First-principles data

Q: What does rev-vdW-DF2 give for H4GeNBr3 [R3] (remark: doubtful: it relaxed to a cell whose proportions differ from the given one's by over 8%)?
A: The elastic constant C$_{13}$ is 7.65 GPa, the elastic constant C$_{33}$ is 8.36 GPa, the elastic constant C$_{44}$ is 8.92 GPa, the median ħω of optical transitions is 4.383 eV and the Hill-averaged Poisson ratio is 0.252.

Task: estimate the PET-OMAD-S (machine-learned potential) result for TaAs$_2$ [C2/m] (uniaxially strained by +1.5% along [010]).
Answer: cell volume per atom 17.8 Å3/atom

Task: estimate the SCAN result for Ni$_4$BaO$_8$ [R-3m].
Answer: density of states within about 0.4 eV of the Fermi energy 0.391 states/eV per atom, spin polarization around the Fermi energy 67.50 % and largest local spin magnetic moment μ$_{spin}$ 1.500 μ_B

Task: estimate the DFT (PBEsol) result for PbRhIrSc$_3$ [P4mm].
Answer: cell volume per atom 18.8 Å3/atom

Q: What does HSE06 hybrid DFT give for PbZn$_4$Cu$_5$ [P4/mmm]?
A: The computed band-gap energy is 0.00 eV.

Task: estimate the r2SCAN meta-GGA result for BaP$_2$O$_6$ [C2/c] (in the unit cell of BaAs$_2$O$_6$).
Answer: computed min. direct gap 5.191 eV

Q: What does r2SCAN meta-GGA give for Pd$_3$Fe$_2$ [Cmcm] (++−− spin pattern)?
A: The density of states within about 0.4 eV of the Fermi energy is 0.830 states/eV per atom, the largest local spin magnetic moment μ$_{spin}$ is 3.220 μ_B and the energy relative to the FM-initialized state is 107.4 meV per Fe atom.

Q: What does PBEsol+SOC give for CrCuS$_2$ [P6$_3$/mmc]?
A: The total magnetic moment per atom is 0.75 Bohr magnetons per atom.

Q: What does rev-vdW-DF2 give for Zn$_4$Sn$_4$Te$_3$Se$_5$ [Cmm2]?
A: The density of states within about 0.4 eV of the Fermi energy is 0.137 states/eV per atom.

Q: What does HSE06+D3(BJ) give for C$_6$H$_5$ClN$_2$ [P-1] (external pressure of 2 GPa)?
A: The computed min. direct gap is 3.610 eV.

Task: estimate the rev-vdW-DF2 result for C$_4$H$_{20}$B$_4$I$_2$N$_2$O$_6$ [P-1] (external pressure of 3 GPa).
Answer: computed band-gap energy 3.15 eV

Task: estimate the r2SCAN meta-GGA result for Sb2AsTe [R-3m] (on the lattice of Bi2AsTe) (remark: doubtful).
Answer: density of states within about 0.2 eV of the Fermi energy 0.658 states/eV per atom and mean carrier speed at the Fermi energy 9.023 10⁵ m/s